Calculated properties

r2SCAN run on TlGdW2O8 (#15) finished: magnetic moment = 0.0 μB per atom